Calculated properties

formula	space group	theory	remark	bulk over shear modulus	longitudinal sound speed [km/s]	transverse sound speed [km/s]	mean sound speed [km/s]	Debye temperature [K]	minimum lattice thermal conductivity [W/(m K)]
Ba3Zn2As2P2	C2/m	r²SCAN+rVV10	metallic, and in good metals electrons carry most of the heat	1.60	4.13	2.41	2.67	267	0.56
CaLaPtCu	Amm2	DFT (r2SCAN)	metallic, and in good metals electrons carry most of the heat	2.66	3.50	1.75	1.96	202	0.46